Computed values

- β-Si3N4(0001) with 6.0 OH and 6.0 NH per nm², Ga atom (bonded to 3 C, and to O of the surface) of intact adsorbed GaMe3, coverage 0.67 per nm²: PBEsol ΔSCF on r2SCAN+rVV10 geometries (remark: not checked against measurements; the surface is metastable, as it has a lower form) Ga 2p3/2 core-level shift with respect to Ga bound to 3 C in gaseous Ga(CH3)3 -1.21 eV
- fluorinated β-Ga2O3(010) surface carrying 2.9 terminal plus 8.7 bridging F per nm², surface Ga atom (bonded to 2 O and 2 F, and to Cl of the adsorbate; 1.2 Å below the adsorbate-free surface's top heavy atom; one of 2 alike) beside reacted SiMe3Cl (split into C3H9Si (on F) and Cl (on Ga)), coverage 0.73 per nm²: r2SCAN ΔSCF on r2SCAN+rVV10 geometries (remark: its lab check passed, but had no case like this; the surface is metastable, as it has a lower form; other products may be lower) binding energy offset of the gallium 2p3/2 photoemission peak from the substrate's own peak 0.89 eV, Ga 2p3/2 core-level shift excluding final-state screening, relative to the same line of the substrate 0.69 eV, screening component of the substrate-referenced gallium 2p3/2 binding-energy shift 0.20 eV
- amorphous InGaZnO4 with 6.9 OH per nm², surface Ga atom (bonded to 3 O, and to N of the adsorbate; 1.0 Å below the adsorbate-free surface's top heavy atom) beside the adsorbed product of the step O-Ta(NMe2)4* + H2O → O-Ta(NMe2)3(OH)* + HNMe2 (earlier: Ta(NMe2)5 binds at O-H and loses NMe2 as HNMe2), coverage 0.86 per nm²: HSE06 ΔSCF on r2SCAN+rVV10 geometries (remark: its lab check passed, but had no case like this; one small patch, and a learned potential made the glass; the surface is metastable, as it has a lower form; the product may have lower forms) binding energy offset of the gallium 2p3/2 photoemission peak from the substrate's own peak 0.22 eV
- bare In0.5Ga0.5As(110), surface Ga atom (bonded to 3 As, and to O of the adsorbate; 0.5 Å below the adsorbate-free surface's top heavy atom) beside intact adsorbed hexafluoroacetylacetone (enol), coverage 0.69 per nm²: PBEsol ΔSCF on r2SCAN+rVV10 geometries (remark: its lab check passed, but had no case like this; the alloy is an ordered stand-in) binding energy offset of the gallium 2p3/2 photoemission peak from the substrate's own peak -0.19 eV